When the hafnium nickel phosphide HfNi3P2 in C2/m, No. 12 is calculated with DFT-r2SCAN, the calculated E_gap is 0.00 eV.
We ran DFT-r2SCAN on the zirconium zinc nitride Zr3Zn3N in Fd-3m, No. 227 and found that its average volume per atom is 15.8 Å³/atom.
When Li12ZnFe3(HPO4)4(PO4)4 in P-1 is calculated with r²SCAN+U, the density is 3.16 g/cm3 and the signed distance to the hull of all other phases (positive above) is 33 meV atom⁻¹.
When strontium zirconium selenide in Pnma, No. 62 is calculated with HSE06+D3, the E_f is -1.89 eV per atom.
We ran DFT-r2SCAN on CaTe3O8 in C2/c and found that its density is 5.65 g/cm3, its signed distance to the hull of all other phases (positive above) is -29 meV atom⁻¹ and its crystal binding energy relative to isolated atoms is 4.17 eV per atom. Experiment gives it a density of 5.699 g/cm³ (carlfriesite, calculated from cell, X-ray).
We ran DFT-r2SCAN on the (20-21) surface of HfBe5 in P6/mmm and found that its WF is 4.43 eV.
We ran DD-r²SCANH on AlSiP3 in Pnma, No. 62 and found that its DD-r2SCANH minimum direct gap minus fundamental gap is 1.02 eV.
When Ba4Mg(CN2)4F2 in I-4, No. 82 is calculated with DFT-HSE06, the calculated E_gap is 4.92 eV.
When La2GeS5 in P21/c, No. 14 is calculated with DFT-r2SCAN, the G-modulus is 29 GPa and the modulus of elasticity is 74 GPa.
When the Mo-Co compound Mo2Co in I4/mcm, No. 140 is calculated with DFT-r2SCAN, the E_f is 0.13 eV per atom.
We ran DFT-r2SCAN on the V-Pt compound VPt8 in I4/mmm, No. 139 and found that its average volume per atom is 15.0 Å³/atom.
We ran r²SCAN+rVV10 on SrZnOSe in P63mc, No. 186 and found that its net magnetic moment μ is 0.00 μ_B/atom.
We ran r²SCAN+rVV10 on a B interstitial in CuGeAsTe in R3m, No. 160 and found that its volume change on inserting one B atom is 0.4 Å3 and its M_tot(host cell + one B atom) − M_tot(host cell) is 0.00 μ_B.
We ran DFT-r2SCAN on a (10-11)-oriented surface of lanthanum platinum boride LaPt4B in P6/mmm, No. 191 and found that its surface energy is 1.47 J/m².
We ran DFT-r2SCAN on SrAg6Si2 in P4/mmm and found that its bulk modulus B is 86 GPa.
We ran r²SCAN+rVV10 on a (100)-oriented surface of lanthanum iridium arsenide LaIr2As2 in P4/nmm, No. 129 and found that its WF is 3.99 eV.
When tetragonal sodium thioantimonate in P-421c, No. 114 is calculated with r²SCAN+rVV10, the E_f is -0.94 eV per atom.
We ran r²SCAN+D4 on the bismuth sulfide Bi2S in P-3m1, No. 164 and found that its net magnetic moment μ is 0.00 μ_B/atom.
We ran DFT-r2SCAN on the dysprosium indium germanide Dy5InGe2 in I4/mcm, No. 140 and found that its bulk modulus B is 64 GPa.
We ran r²SCAN, harmonic on the Y-Pd compound Y3Pd4 in R-3, No. 148 and found that its r2SCAN frequency of the lowest optical mode at Γ (negative values denote imaginary frequencies) is 47 cm-1, its r2SCAN wavenumber of the highest optical mode at Γ excluding the non-analytical term is 181 cm-1, its softest cell-doubling zone-boundary phonon in r2SCAN (imaginary frequencies given as negative) is 34 cm-1, its r2SCAN imaginary soft-mode frequency (most negative value, 0 if none) is 0 cm-1, its highest r2SCAN phonon frequency is 182 cm-1 and its r²SCAN mean phonon frequency is 109 cm-1.
We ran DFT-r2SCAN on the (10-10) surface of La5CuPb3 in P63/mcm and found that its surface energy is 0.80 J/m².
We ran DFT-r2SCAN on the Ta-V compound Ta4V9 in R-3m, No. 166 and found that its density is 10.10 g/cm3, its signed distance to the hull of all other phases (positive above) is 69 meV atom⁻¹, its crystal binding energy relative to isolated atoms is 5.74 eV per atom and its electronic DOS g(EF) is 0.97 per eV per atom.
We ran DFT-r2SCAN on Cu8Hg3AuGe4Te8S8 in Cm and found that its average volume per atom is 24.0 Å³/atom.
When LiCeZnAs2 in P3m1 is calculated with r²SCAN+rVV10, the E_f is -1.04 eV per atom.
We ran the Bethe-Salpeter equation (on r²SCAN's bands, from HSE06's gap) on Al4GeO8 in C2/m (gap: HSE06) and found that its first bright exciton energy (based on the HSE06 gap) is 5.80 eV.
We ran r²SCAN+rVV10 on the hafnium tin sulfide HfSnS3 in Pnma, No. 62 and found that its E_f is -1.30 eV per atom.
When Ga3(NO2)4(NO3)16As in I-4 is calculated with HSE06+D3, the calculated E_gap is 3.35 eV.
We ran DFT-r2SCAN on a (210)-oriented surface of Zr-Ir-Ga compound Zr6Ir7Ga16 in Fm-3m, No. 225 and found that its surface energy is 1.62 J/m².
We ran r²SCAN+rVV10 on the barium palladium arsenide Ba3Pd2As3 in Cmcm, No. 63 and found that its net magnetic moment μ is 0.00 μ_B/atom.
When Y4OSe3 in I4/mmm, No. 139 is calculated with DFT-r2SCAN, the average volume per atom is 21.9 Å³/atom.
We ran DFT-r2SCAN on Y4PbS2 in Cmcm and found that its net magnetic moment μ is 0.00 μ_B/atom.
When the Hf-Fe-Al compound HfFeAl5 in P4/mmm, No. 123 is calculated with DFT-r2SCAN, the average volume per atom is 16.0 Å³/atom.